Calculated properties

1. silicon, substitutional arsenic complexed with substitutional tellurium, net magnetization 1 μB (q = +2), 0 μB (q = +1): DFT-r2SCAN (remark: it has rearranged away from the named sites; the pair isn't bound at some charges; one vibration describes it poorly; one charge would lose its carrier to a band; from an extrapolated curve; such barriers missed their lab check, and real ones can be far lower) Marcus barrier for valence-band hole capture by the +1 charge state 0.15 eV
2. c-indium(III) oxide, substitutional fluorine impurity at the oxygen site complexed with a vacant indium site, In site with O coordination number 6 and average bond distance 2.19 Å, supercell moment 1 μB for charge +1, 0 μB for charge 0: DD-r2SCAN (remark: one charge is never the lowest (negative U); the host also self-traps holes; such barriers missed their lab check, and real ones can be far lower) Marcus barrier for valence-band hole capture by the 0 charge state 0.11 eV
3. IGZO in P2/m, substitutional tin impurity at the indium site complexed with a vacant zinc site, cation-ordered model, 6-fold O-coordinated In site, mean neighbour distance 2.19 Å, spin moment 1 μB at charge 0 and 0 μB at charge -1: DFT-r2SCAN (remark: one charge is never the lowest (negative U); from an extrapolated curve; such barriers missed their lab check, and real ones can be far lower) non-radiative electron-capture barrier by Marcus theory, starting from charge state 0 0.87 eV, ΔE_b for hole capture, q = -1 (classical, from potential energy curves along the configuration coordinate) 0.02 eV, Marcus barrier for valence-band hole capture by the -1 charge state 0.02 eV
4. cubic Y2O3 in Ia-3, interstitial O, net spin 1 μB at charge -1 and 0 μB at charge -2: HISS (remark: one charge is never the lowest (negative U); the host also self-traps holes; such barriers missed their lab check, and real ones can be far lower) Marcus barrier for valence-band hole capture by the -2 charge state 0.05 eV
5. α-aluminum oxide in R-3c, tantalum interstitial defect, spin-polarized, total moment 0 μB at charge state +3 and 1 μB at charge state +2, not the lowest-energy structure but a metastable one at charge state +2: DFT-HSE06 (remark: one charge is never the lowest (negative U); it has rearranged away from the named sites; such barriers missed their lab check, and real ones can be far lower) non-radiative electron-capture barrier by Marcus theory, starting from charge state +3 0.52 eV
6. gallium phosphide, substitutional palladium impurity at the gallium site, net magnetization 2 μB (q = -1), 1 μB (q = -2): DFT-r2SCAN (remark: the spin is unsure; such barriers missed their lab check, and real ones can be far lower) non-radiative electron-capture barrier by Marcus theory, starting from charge state -1 0.38 eV, Marcus barrier for valence-band hole capture by the -2 charge state 1.72 eV
7. zinc-blende Si0.5Ge0.5, vacant germanium site complexed with a hydrogen interstitial defect, ordered compound, not a random alloy, M_tot(q = 0) = 1 μB, M_tot(q = -1) = 0 μB: DFT-HSE06 (remark: the same atoms are lower as another defect; the spin is unsure; other motions may carry the capture; from an extrapolated curve; such barriers missed their lab check, and real ones can be far lower) non-radiative electron-capture barrier by Marcus theory, starting from charge state 0 0.10 eV
8. indium phosphide, indium-on-phosphorus antisite defect, net magnetization 2 μB (q = 0), 1 μB (q = -1): DD-r2SCAN (remark: such barriers missed their lab check, and real ones can be far lower) non-radiative electron-capture barrier by Marcus theory, starting from charge state 0 0.04 eV, Marcus barrier for valence-band hole capture by the -1 charge state 0.61 eV
9. MgO in Fm-3m, Hg on Mg's site, net spin 1 μB at charge +1 and 0 μB at charge 0: HISS (remark: such barriers missed their lab check, and real ones can be far lower) Marcus barrier for valence-band hole capture by the 0 charge state 0.01 eV
10. α-quartz silica in P3221, substitutional fluorine impurity at the oxygen site complexed with a hydrogen interstitial defect, net magnetization 1 μB (q = +1), 0 μB (q = 0): DFT-r2SCAN (remark: one charge is never the lowest (negative U); one vibration describes it poorly; from an extrapolated curve; such barriers missed their lab check, and real ones can be far lower) non-radiative electron-capture barrier by Marcus theory, starting from charge state +1 0.93 eV, ΔE_b for hole capture, q = 0 (classical, from potential energy curves along the configuration coordinate) 0.48 eV, Marcus barrier for valence-band hole capture by the 0 charge state 0.52 eV
11. 4H-silicon carbide in P63mc, substitutional sulfur impurity at the carbon site complexed with a vacant carbon site, hk configuration on C sites, total magnetic moment 1 μ_B for q = +3 and 0 μ_B for q = +2: DFT-HSE06 (remark: the pair isn't bound at some charges; such barriers missed their lab check, and real ones can be far lower) non-radiative electron-capture barrier by Marcus theory, starting from charge state +3 1.72 eV, ΔE_b for hole capture, q = +2 (classical, from potential energy curves along the configuration coordinate) 0.00 eV, Marcus barrier for valence-band hole capture by the +2 charge state 0.00 eV
12. gallium nitride, substitutional sulfur impurity at the nitrogen site complexed with a vacant gallium site, spin-polarized, total moment 3 μB at charge state +1 and 2 μB at charge state 0, not the lowest-energy structure but a metastable one at charge state 0: DD-r2SCAN (remark: the spin is unsure; such barriers missed their lab check, and real ones can be far lower) non-radiative electron-capture barrier by Marcus theory, starting from charge state +1 0.99 eV, Marcus barrier for valence-band hole capture by the 0 charge state 0.27 eV
13. aluminum nitride, substitutional calcium impurity at the aluminum site complexed with a vacant aluminum site, net magnetization 0 μB (q = 0), 1 μB (q = -1): DD-r2SCAN (remark: a lower electronic state was found; such barriers missed their lab check, and real ones can be far lower) non-radiative electron-capture barrier by Marcus theory, starting from charge state 0 1.90 eV, ΔE_b for hole capture, q = -1 (classical, from potential energy curves along the configuration coordinate) 0.68 eV, Marcus barrier for valence-band hole capture by the -1 charge state 0.33 eV
14. alpha-quartz GeO2 in P3121, vacancy of O, net spin 1 μB at charge +1 and 0 μB at charge 0, in a metastable form at charge +1: DFT-r2SCAN (remark: one charge is never the lowest (negative U); from an extrapolated curve; such barriers missed their lab check, and real ones can be far lower) non-radiative electron-capture barrier by Marcus theory, starting from charge state +1 1.28 eV, ΔE_b for hole capture, q = 0 (classical, from potential energy curves along the configuration coordinate) 0.08 eV, Marcus barrier for valence-band hole capture by the 0 charge state 0.13 eV
15. zinc oxide, substitutional nitrogen impurity at the oxygen site complexed with a vacant zinc site, spin-polarized, total moment 2 μB at charge state +1 and 1 μB at charge state 0, not the lowest-energy structure but a metastable one at charge state +1: DFT-HSE06 (remark: one charge is never the lowest (negative U); from an extrapolated curve; such barriers missed their lab check, and real ones can be far lower) non-radiative electron-capture barrier by Marcus theory, starting from charge state +1 0.10 eV, ΔE_b for hole capture, q = 0 (classical, from potential energy curves along the configuration coordinate) 0.10 eV, Marcus barrier for valence-band hole capture by the 0 charge state 0.05 eV
16. gallium arsenide, substitutional oxygen impurity at the arsenic site complexed with a vacant arsenic site, spin-polarized, total moment 1 μB at charge state -1 and 0 μB at charge state -2, not the lowest-energy structure but a metastable one at charge state -1: DD-r2SCAN (remark: one charge is never the lowest (negative U); the same atoms are lower as another defect; one vibration describes it poorly; the carrier moves to other atoms on the way, and a lower barrier may exist; such barriers missed their lab check, and real ones can be far lower) Marcus barrier for valence-band hole capture by the -2 charge state 0.19 eV